According to DFT-LDA, VCoAg (Imm2) (remark: doubtful: it includes the strain energy of another functional's geometry) has an E_form of 0.19 eV atom⁻¹.
At the SevenNet-0 (machine-learned potential) level, TaMoCo2 (Pmmm) shows an E_form of -0.05 eV atom⁻¹.
At the vdW-DF-cx level, ZrTe₅ (Cmcm) (remark: doubtful: it includes the strain energy of another functional's geometry) shows an E_form of -0.47 eV atom⁻¹.
At the MACE-MPA-0 (machine-learned potential) level, Al3AsN2 (Cmc21) shows an E_form of -0.96 eV atom⁻¹.
At the PBE+D3 level, InGaAl₂O₆ (R3) shows an E_form of -2.34 eV atom⁻¹.
According to PBE+D3(BJ), HfZrTiS6 (R3) has an E_form of -1.59 eV atom⁻¹.
According to DFT (PBEsol), Ti2AgCu (P4mm) has an E_form of -0.10 eV atom⁻¹.
According to optB86b-vdW, a 2D form of SnBiSbTe₄ (R3̄m) (1 monolayer) (remark: doubtful: it includes the strain energy of another functional's geometry) has an E_form of -0.17 eV atom⁻¹.
According to MACE-MPA-0 (machine-learned potential), ZrRuSi (P6̄2m) has an E_form of -0.95 eV atom⁻¹.
At the MACE-MPA-0 (machine-learned potential) level, Zr₂Hf₄C₅N (C2) shows an E_form of -1.15 eV atom⁻¹.
At the PET-MAD-S 1.6 (machine-learned potential) level, CaMgF₄ (Cmmm) shows an E_form of -3.98 eV atom⁻¹.
At the PET-OMat-S (machine-learned potential) level, Ga₃PN₂ (Cmc2₁) shows an E_form of -0.36 eV atom⁻¹.
According to MACE-MPA-0 (machine-learned potential), NiAuCu₂In₂ (P3m1) has an E_form of -0.04 eV atom⁻¹.
At the rev-vdW-DF2 level, LuTiB₄ (Immm) (remark: doubtful: it includes the strain energy of another functional's geometry) shows an E_form of -0.87 eV atom⁻¹.
At the rVV10 level, In₃GaSe₆ (R3) (remark: doubtful: it includes the strain energy of another functional's geometry) shows an E_form of -0.42 eV atom⁻¹.
According to DFT (PBEsol), Ge₄S₂SeTe (Pm) (remark: doubtful: it includes the strain energy of another functional's geometry) has an E_form of -0.20 eV atom⁻¹.
At the PET-OMAD-S (machine-learned potential) level, L12 Mg₃Sn shows an E_form of -0.16 eV atom⁻¹.
According to MACE-MPA-0+D3(BJ) (machine-learned potential), LaYTa₂O₈ (C2) has an E_form of -3.47 eV atom⁻¹.
At the DFT (PBE) level, MgSnO₃ (C2/m) shows an E_form of -2.03 eV atom⁻¹.
According to PET-OMat-S (machine-learned potential), W₄Re₃ (I4mm) has an E_form of 0.10 eV atom⁻¹.
According to PBE+D3(BJ), TaMoSe₄ (C2/m) has an E_form of -0.73 eV atom⁻¹.
At the PBE+D3(BJ) level, SnNb2S6 (C2/m) shows an E_form of -0.86 eV atom⁻¹.
According to r2SCAN meta-GGA, NbSiC₂ (P6₃mc) has an E_form of 0.03 eV atom⁻¹.
According to DFT (PBEsol), a 2D form of Nb₂W₂Te₃Se₅ has an E_form of -0.52 eV atom⁻¹.
At the SevenNet-0 (machine-learned potential) level, γ-TaNO shows an E_form of -1.95 eV atom⁻¹.
According to DFT (PBEsol), Au3CuSn4 (P2/m) has an E_form of -0.18 eV atom⁻¹.
According to PBE+D3(BJ), NbSSe (P3̄m1) has an E_form of -1.00 eV atom⁻¹.
According to r2SCAN meta-GGA, HfTa₄C₅ (R3̄m) has an E_form of -0.84 eV atom⁻¹.
According to DFT (PBE), HfSiC₂ (P3m1) has an E_form of -0.11 eV atom⁻¹.
At the PBE+rVV10L level, Li2Au5 (C2/m) (remark: doubtful: it includes the strain energy of another functional's geometry) shows an E_form of -0.27 eV atom⁻¹.
According to MACE-MPA-0 (machine-learned potential), GeCO₄ (Cc) has an E_form of -1.34 eV atom⁻¹.
According to r2SCAN meta-GGA, Ru₂GeSi (P2₁) (remark: doubtful: it includes the strain energy of another functional's geometry) has an E_form of -0.45 eV atom⁻¹.